At the rVV10 level, C₈H₈O₂Te₂ (P1̄, triclinic) (+1% biaxial strain in the (001) plane, other dimensions held) shows a DOS within ~0.4 eV of E_F of 0.096 states/eV per atom, a strain energy per atom of 0.160 meV/atom and an avg. in-plane stress (+ = tension) of 0.277 GPa.

According to DFT (PBEsol), CoPt₂Ni₃Si₆ (P4mm, tetragonal) has a DOS within ~0.4 eV of E_F of 0.298 states/eV per atom.

At the BEEF-vdW level, Mo2Ti3Hf2N7 (R3m) shows a DOS within ~0.4 eV of E_F of 0.487 states/eV per atom.

At the DFT-LDA level, Ta3NbMo2 (I4/mmm) (+1% biaxial strain in the (001) plane, other dimensions held) shows a DOS within ~0.4 eV of E_F of 1.025 states/eV per atom.

At the hybrid DFT (HSE06) level, Ni₂BiSbAs₂ (P2₁, monoclinic) (on the lattice of Pt2BiSbAs2) shows a DOS within ~0.4 eV of E_F of 0.328 states/eV per atom.

At the vdW-DF-cx level, Ti₅NbRu₆ (Immm, orthorhombic) shows a DOS within ~0.4 eV of E_F of 0.500 states/eV per atom.

According to DFT (PBEsol), Mo₄IrRhAl₆ (P3̄m1, trigonal) has a DOS within ~0.4 eV of E_F of 0.516 states/eV per atom.

At the r²SCAN+D3(BJ) level, VPt₃Se₄Te₄ (P3m1, trigonal) (spins alternating (10-10) planes) shows a DOS within ~0.4 eV of E_F of 0.360 states/eV per atom, a maximum local spin moment of 1.759 Bohr magnetons and a relative energy vs. FM start of -2.38 meV per V atom.

According to DFT (PBEsol), Pt₂Co₃Ni₂Al₇ (P2/m, monoclinic) (+3% shear strain between [010] and [100]) has a DOS within ~0.4 eV of E_F of 0.515 states/eV per atom, a spin polarisation in the vicinity of the Fermi level of -5.82 %, a maximum local spin moment of 0.534 Bohr magnetons, a strain energy per atom of 4.283 meV/atom and a τ_shear of 3.732 GPa.

According to DFT (r2SCAN), MnCoNi₁₄ (Amm2, orthorhombic) has a DOS within ~0.4 eV of E_F of 1.045 states/eV per atom, a spin polarisation in the vicinity of the Fermi level of -72.34 % and a maximum local spin moment of 3.548 Bohr magnetons.

According to hybrid DFT (HSE06), Ti6C3S2 (C2/m) has a DOS within ~0.4 eV of E_F of 0.361 states/eV per atom.

At the MS2 level, SrMgZnSi2 (I-4) shows a DOS within ~0.4 eV of E_F of 0.212 states/eV per atom.